Computed values

## N4Na2NpPu (P2/m, No. 10)
r2SCAN shifted to the HSE06 gap results
refractive index at long wavelengths: 2.98
electronic permittivity: 8.86
refractive index at 589 nm: 3.21
birefringence at long wavelengths: 1.187
birefringence at 589 nm: 1.062
onset of direct absorption at 1 per μm: 1.40 eV

## F8K3NiTl3 (R-3m, No. 166)
r2SCAN+U shifted to the HSE06 gap results
refractive index at long wavelengths: 1.67
electronic permittivity: 2.81
refractive index at 589 nm: 1.71
birefringence at long wavelengths: 0.031
birefringence at 589 nm: 0.045
Abbe number: 24

## LaAuOSe (Cmme)
r2SCAN shifted to the HSE06 gap results
refractive index at long wavelengths: 2.78
electronic permittivity: 7.74
refractive index at 589 nm: 3.10
birefringence at long wavelengths: 0.165
birefringence at 589 nm: 0.350
onset of direct absorption at 1 per μm: 1.91 eV

## RhSCl (P3m1)
r2SCAN+rVV10 shifted to the HSE06 gap results
refractive index at long wavelengths: 2.89
electronic permittivity: 8.35
refractive index at 589 nm: 3.26
birefringence at long wavelengths: 0.545
birefringence at 589 nm: 0.705
onset of direct absorption at 1 per μm: 2.71 eV

## BNaS2 (R-3c, No. 167)
r2SCAN shifted to the HSE06 gap results
refractive index at long wavelengths: 2.04
electronic permittivity: 4.15
refractive index at 589 nm: 2.13
birefringence at long wavelengths: 0.375
birefringence at 589 nm: 0.440
Abbe number: 15

## I6LiNa2Np (R3, No. 146)
r2SCAN+rVV10 shifted to the HSE06 gap results
refractive index at long wavelengths: 1.89
electronic permittivity: 3.57
refractive index at 589 nm: 1.94
birefringence at long wavelengths: 0.026
birefringence at 589 nm: 0.034
Abbe number: 27

## CeCsI6Na2 (R3, No. 146)
r2SCAN+U shifted to the HSE06 gap results
refractive index at long wavelengths: 1.74
electronic permittivity: 3.04
refractive index at 589 nm: 1.78
birefringence at long wavelengths: 0.003
birefringence at 589 nm: 0.003
Abbe number: 32

## Ba3O9PaV2 (Cm, No. 8)
r2SCAN+U shifted to the HSE06 gap results
refractive index at long wavelengths: 2.33
electronic permittivity: 5.43
refractive index at 589 nm: 3.53
birefringence at long wavelengths: 0.079
birefringence at 589 nm: 1.088
onset of direct absorption at 1 per μm: 2.10 eV

## ordered Cs0.5Na0.5C (Pbcm, No. 57)
r2SCAN shifted to the HSE06 gap results
refractive index at long wavelengths: 1.72
electronic permittivity: 2.95
refractive index at 589 nm: 1.75
birefringence at long wavelengths: 0.125
birefringence at 589 nm: 0.139
Abbe number: 30

## AlFr3H6 (Fm-3m, No. 225)
r2SCAN shifted to the HSE06 gap results
refractive index at long wavelengths: 1.87
electronic permittivity: 3.50
refractive index at 589 nm: 1.92
Abbe number: 22
onset of direct absorption at 1 per μm: 4.00 eV
computed onset above band gap: 0.96 eV

## As2Ba2Zn (Cmc21, No. 36)
r2SCAN+rVV10 shifted to the HSE06 gap results
refractive index at long wavelengths: 3.04
electronic permittivity: 9.22
refractive index at 589 nm: 3.53
birefringence at long wavelengths: 0.174
birefringence at 589 nm: 0.070
onset of direct absorption at 1 per μm: 1.29 eV

## Bi2ClF5 (Immm, No. 71)
r2SCAN shifted to the HSE06 gap + spin-orbit coupling results
refractive index at long wavelengths: 2.01
electronic permittivity: 4.02
refractive index at 589 nm: 2.08
birefringence at long wavelengths: 0.218
birefringence at 589 nm: 0.273
Abbe number: 19

## F3Ga (Fd-3m, No. 227)
r2SCAN shifted to the HSE06 gap results
refractive index at long wavelengths: 1.35
electronic permittivity: 1.81
refractive index at 589 nm: 1.35
Abbe number: 98
onset of direct absorption at 1 per μm: 8.38 eV
computed onset above band gap: 0.45 eV
expt.: F3Ga (R-3c): refractive index = 1.457 (at 589 nm)

## ErK3O12S3 (Pc, No. 7)
r2SCAN shifted to the HSE06 gap results
refractive index at long wavelengths: 1.57
electronic permittivity: 2.46
refractive index at 589 nm: 1.58
birefringence at long wavelengths: 0.009
birefringence at 589 nm: 0.010
Abbe number: 80

## Cs2HfPu2Se6 (C2/m, No. 12)
r2SCAN+rVV10 shifted to the HSE06 gap results
refractive index at long wavelengths: 2.29
electronic permittivity: 5.23
refractive index at 589 nm: 2.48
birefringence at long wavelengths: 0.269
birefringence at 589 nm: 0.453
onset of direct absorption at 1 per μm: 2.41 eV

## I5Nb (P-1, No. 2)
r2SCAN shifted to the HSE06 gap + spin-orbit coupling results
refractive index at long wavelengths: 3.08
electronic permittivity: 9.49
refractive index at 589 nm: 2.66
birefringence at long wavelengths: 0.433
birefringence at 589 nm: 0.572
onset of direct absorption at 1 per μm: 1.14 eV

## Ba5Co4Gd8O21 (I4/m, No. 87)
r2SCAN+U shifted to the HSE06 gap results
refractive index at long wavelengths: 2.04
electronic permittivity: 4.18
refractive index at 589 nm: 2.09
birefringence at long wavelengths: 0.029
birefringence at 589 nm: 0.033
Abbe number: 34

## C14H30N4O10 (P-1, No. 2)
r2SCAN+rVV10 shifted to the HSE06 gap results
refractive index at long wavelengths: 1.61
electronic permittivity: 2.61
refractive index at 589 nm: 1.64
birefringence at long wavelengths: 0.151
birefringence at 589 nm: 0.171
Abbe number: 31

## Cl8Cs3KZn2 (P-3m1, No. 164)
r2SCAN+rVV10 shifted to the HSE06 gap results
refractive index at long wavelengths: 1.62
electronic permittivity: 2.63
refractive index at 589 nm: 1.64
birefringence at long wavelengths: 0.030
birefringence at 589 nm: 0.032
Abbe number: 48

## O6PtSrTe (P312, No. 149)
r2SCAN shifted to the HSE06 gap results
refractive index at long wavelengths: 2.00
electronic permittivity: 4.01
refractive index at 589 nm: 2.05
birefringence at long wavelengths: 0.166
birefringence at 589 nm: 0.189
Abbe number: 27

## Br6CuKTi (C2, No. 5)
r2SCAN+rVV10 shifted to the HSE06 gap results
refractive index at long wavelengths: 2.20
electronic permittivity: 4.83
refractive index at 589 nm: 2.81
birefringence at long wavelengths: 0.307
birefringence at 589 nm: 1.023
onset of direct absorption at 1 per μm: 1.87 eV

## NaCa3Sb2H (Immm)
r2SCAN+rVV10 shifted to the HSE06 gap results
refractive index at long wavelengths: 2.76
electronic permittivity: 7.64
refractive index at 589 nm: 3.28
birefringence at long wavelengths: 0.141
birefringence at 589 nm: 0.274
onset of direct absorption at 1 per μm: 1.91 eV

## Br4CdRbTl (P21/m, No. 11)
r2SCAN+rVV10 shifted to the HSE06 gap results
refractive index at long wavelengths: 1.87
electronic permittivity: 3.50
refractive index at 589 nm: 1.92
birefringence at long wavelengths: 0.056
birefringence at 589 nm: 0.060
Abbe number: 24

## BaClCuO2 (Cmcm, No. 63)
r2SCAN shifted to the HSE06 gap results
refractive index at long wavelengths: 1.87
electronic permittivity: 3.51
refractive index at 589 nm: 1.94
birefringence at long wavelengths: 0.378
birefringence at 589 nm: 0.453
Abbe number: 18